| Formula | Space group | Theory | Result |
|---|---|---|---|
| NiSc2SbO6 | I212121 | r2SCAN+U+rVV10 | maximum local moment m_max 1.69 μ_B; saturation magnetic polarisation J_s 0.00 T; energy of the lowest non-ferromagnetic order relative to the ferromagnetic state -2 meV per magnetic atom |
| Pt4O5 | P42/m | r2SCAN | maximum local moment m_max 0.30 μ_B; saturation magnetic polarisation J_s 0.00 T; magnitude of the spin polarization at the Fermi level 0.00 %; energy of the lowest non-ferromagnetic order relative to the ferromagnetic state -9.8 meV per magnetic atom |